HSE06 with spin-orbit coupling gives Cs2SnGeBr6 (Amm2) a Rashba coefficient of the conduction edge in HSE06 of 0.28 eV Å, a Rashba coefficient of the valence edge in HSE06 of 0.33 eV Å, an overall share of the conduction edge's spins on one axis in HSE06 of 58 %, an excess of the least direct gap over the band gap with spin-orbit coupling in HSE06 of 0.00 eV, an overall share of the valence edge's spins on one axis in HSE06 of 58 % and a valley splitting of the valence edge in HSE06 of 0.000 meV.

HSE06 with spin-orbit coupling gives TlGe3TeI5 (Pm) a Rashba coefficient of the conduction edge in HSE06 of 0.20 eV Å, a share of the conduction edge's spins on one axis in HSE06 of 85 %, an overall share of the conduction edge's spins on one axis in HSE06 of 83 %, a valley splitting of the valence edge in HSE06 of 0.000 meV and an excess of the least direct gap over the band gap with spin-orbit coupling in HSE06 of 0.21 eV.